Simulation summary

At the HSE12 level, a sheet of CuGeO3 shows a theoretical widest gap near the Fermi level of 4.534 eV, a theoretical gap between filled and empty levels of 4.534 eV and a largest spin moment on one atom of 0.786 μB.